1. CaAu$_2$ (space group Imma), neutral V$_\text{Au}$ defect, periodic cell with 24 atoms: DFT-r2SCAN average outward displacement of the defect's nearest neighbors -0.177 Å, max. displacement of host atoms 1.420 Å
2. Ag4Br3I (space group I-42m), neutral Ag vacancy, 32-atom cell: DFT-r2SCAN average outward displacement of the defect's nearest neighbors -0.113 Å, max. displacement of host atoms 0.299 Å
3. MgPd$_4$As$_2$ (space group P1), neutral V$_\text{Mg}$ defect (12-fold site), periodic cell with 28 atoms: DFT-PBEsol average outward displacement of the defect's nearest neighbors -0.060 Å, max. displacement of host atoms 0.252 Å
4. Pt5Cu (space group P4/mmm), neutral Cu vacancy, 24-atom cell: DFT-r2SCAN average outward displacement of the defect's nearest neighbors -0.028 Å, max. displacement of host atoms 0.043 Å
5. Y$_8$Si$_5$As (space group I$\bar{4}$), neutral V$_\text{Y}$ defect (site 1 of 2), periodic cell with 28 atoms: DFT-r2SCAN average outward displacement of the defect's nearest neighbors -0.023 Å, max. displacement of host atoms 0.371 Å
6. In$_5$AlP$_5$As (space group Pm), neutral V$_\text{In}$ defect (site 1 of 5), periodic cell with 24 atoms: DFT-r2SCAN average outward displacement of the defect's nearest neighbors -0.688 Å, max. displacement of host atoms 2.340 Å
7. Ru$_2$Co$_3$NiAl$_6$ (space group Pmmm), neutral Al$_\text{Co}$ defect (site 1 of 2), periodic cell with 24 atoms: DFT-r2SCAN average outward displacement of the defect's nearest neighbors 0.127 Å, max. displacement of host atoms 0.138 Å
8. Hf$_2$TiMo$_3$N$_6$ (space group P1), neutral Ti$_\text{Mo}$ defect (site 2 of 3), periodic cell with 36 atoms: DFT-r2SCAN average outward displacement of the defect's nearest neighbors -0.034 Å, max. displacement of host atoms 0.070 Å
9. Pt$_7$Cu$_2$ (space group P$\bar{3}$1m), neutral V$_\text{Pt}$ defect (next to 6 Cu and 6 Pt), periodic cell with 27 atoms: DFT-r2SCAN average outward displacement of the defect's nearest neighbors -0.055 Å, max. displacement of host atoms 0.097 Å
10. LaCuO3 (space group P21/c), neutral O vacancy (site 3 of 3), 40-atom cell: DFT-r2SCAN average outward displacement of the defect's nearest neighbors 0.217 Å, max. displacement of host atoms 0.942 Å
11. TaNbMoAl$_9$ (space group Cm), neutral V$_\text{Al}$ defect (next to 8 Al, 1 Mo and 3 Nb), periodic cell with 36 atoms: DFT-r2SCAN average outward displacement of the defect's nearest neighbors -0.057 Å, max. displacement of host atoms 0.183 Å
12. Mg$_4$Pd$_3$ (space group R$\bar{3}$), neutral Pd$_\text{Mg}$ defect (next to 7 Mg and 7 Pd), periodic cell with 28 atoms: DFT-r2SCAN average outward displacement of the defect's nearest neighbors -0.013 Å, max. displacement of host atoms 0.168 Å